First-principles data

Q: What does r2SCAN give for EuGe2-type calcium disilicide?
A: The bulk resistivity times mean free path along the axis where the product is largest is 60.2 ×10⁻¹⁶ Ω m².

Q: What does r2SCAN give for Y2Rh2Cu (Immm)?
A: The bulk resistivity times mean free path along the axis where the product is largest is 20.1 ×10⁻¹⁶ Ω m².

Q: What does r2SCAN+rVV10 give for Sr7Sb3N2 (I4/mmm)?
A: The bulk resistivity times mean free path along the axis where the product is largest is 224 ×10⁻¹⁶ Ω m².

Q: What does r2SCAN give for FeTeSe (Pmn21)?
A: The bulk resistivity times mean free path along the axis where the product is largest is 64.4 ×10⁻¹⁶ Ω m².

Task: estimate the r2SCAN result for CoPdCu (P4/nmm).
Answer: bulk resistivity times mean free path along the axis where the product is largest 11.7 ×10⁻¹⁶ Ω m² and spin polarization of the current 59 %

Task: estimate the r2SCAN result for Y3Mg2 (R-3c).
Answer: bulk resistivity times mean free path along the axis where the product is largest 27.3 ×10⁻¹⁶ Ω m² and spin polarization of the current 4 %

Task: estimate the r2SCAN result for Ni7Ge4 (P-6m2).
Answer: bulk resistivity times mean free path along the axis where the product is largest 16.6 ×10⁻¹⁶ Ω m²

Q: What does r2SCAN give for Hf3Fe4Ge4 (Immm)?
A: The bulk resistivity times mean free path along the axis where the product is largest is 37.1 ×10⁻¹⁶ Ω m².

Task: estimate the r2SCAN result for Zr4AuGaN2 (P-6m2).
Answer: bulk resistivity times mean free path along the axis where the product is largest 41.3 ×10⁻¹⁶ Ω m²

Q: What does r2SCAN give for Y2ZrIn (P4/mmm)?
A: The bulk resistivity times mean free path along the axis where the product is largest is 37.4 ×10⁻¹⁶ Ω m².

Task: estimate the r2SCAN result for Mg3Pd6Zn (P21/m).
Answer: bulk resistivity times mean free path along the axis where the product is largest 22.1 ×10⁻¹⁶ Ω m²

Task: estimate the r2SCAN result for La3IrSn (Pnma).
Answer: bulk resistivity times mean free path along the axis where the product is largest 116 ×10⁻¹⁶ Ω m²

Task: estimate the r2SCAN result for Sr2Pd4Zn3In (P-4m2).
Answer: bulk resistivity times mean free path along the axis where the product is largest 22.4 ×10⁻¹⁶ Ω m²

Task: estimate the r2SCAN result for YRh2Ir3 (P6/mmm).
Answer: bulk resistivity times mean free path along the axis where the product is largest 8.87 ×10⁻¹⁶ Ω m²

Q: What does r2SCAN give for Au4Al3Sn (Pmm2)?
A: The bulk resistivity times mean free path along the axis where the product is largest is 19.0 ×10⁻¹⁶ Ω m².

Q: What does r2SCAN give for ZrIrCu (Cmcm)?
A: The bulk resistivity times mean free path along the axis where the product is largest is 15.5 ×10⁻¹⁶ Ω m².

Task: estimate the r2SCAN result for Ta3MoMn2 (P4/mmm).
Answer: bulk resistivity times mean free path along the axis where the product is largest 15.8 ×10⁻¹⁶ Ω m² and spin polarization of the current -6 %

Task: estimate the r2SCAN result for NiPtSb (P21/m).
Answer: bulk resistivity times mean free path along the axis where the product is largest 16.6 ×10⁻¹⁶ Ω m²

Task: estimate the r2SCAN result for WMnAl2 (P4mm).
Answer: bulk resistivity times mean free path along the axis where the product is largest 69.1 ×10⁻¹⁶ Ω m²

Q: What does r2SCAN give for La3Co (P63/mcm)?
A: The bulk resistivity times mean free path along the axis where the product is largest is 28.0 ×10⁻¹⁶ Ω m².

Task: estimate the r2SCAN result for V5Mn4Ru (P4/mmm).
Answer: bulk resistivity times mean free path along the axis where the product is largest 17.1 ×10⁻¹⁶ Ω m² and spin polarization of the current 49 %

Task: estimate the r2SCAN result for wilkmanite (trinickel tetraselenide).
Answer: bulk resistivity times mean free path along the axis where the product is largest 22.4 ×10⁻¹⁶ Ω m² and spin polarization of the current 37 %

Q: What does r2SCAN give for PdAu2Sn6 (C2/m)?
A: The bulk resistivity times mean free path along the axis where the product is largest is 23.6 ×10⁻¹⁶ Ω m².

Task: estimate the r2SCAN+rVV10 result for La3PTe2 (Immm).
Answer: bulk resistivity times mean free path along the axis where the product is largest 31.9 ×10⁻¹⁶ Ω m²

Q: What does r2SCAN give for Hf3CoCu2Al3 (P-62m)?
A: The bulk resistivity times mean free path along the axis where the product is largest is 22.0 ×10⁻¹⁶ Ω m².

Task: estimate the r2SCAN result for La2GaAl2Si (P-6m2).
Answer: bulk resistivity times mean free path along the axis where the product is largest 27.1 ×10⁻¹⁶ Ω m²

Task: estimate the r2SCAN+rVV10 result for Pd3Se4 (R-3m).
Answer: bulk resistivity times mean free path along the axis where the product is largest 28.9 ×10⁻¹⁶ Ω m²

Q: What does r2SCAN give for Ca2NiIr3Si4 (P-4m2)?
A: The bulk resistivity times mean free path along the axis where the product is largest is 34.0 ×10⁻¹⁶ Ω m².

Q: What does r2SCAN give for YPdZn2 (Cmcm)?
A: The bulk resistivity times mean free path along the axis where the product is largest is 18.4 ×10⁻¹⁶ Ω m².

Task: estimate the r2SCAN result for MgAlB4 (Pbam).
Answer: bulk resistivity times mean free path along the axis where the product is largest 48.2 ×10⁻¹⁶ Ω m²

Task: estimate the r2SCAN result for Hf2PdSi2 (P4/mbm).
Answer: bulk resistivity times mean free path along the axis where the product is largest 35.3 ×10⁻¹⁶ Ω m²

Task: estimate the r2SCAN result for SrTcPH (P4/nmm).
Answer: bulk resistivity times mean free path along the axis where the product is largest 213 ×10⁻¹⁶ Ω m²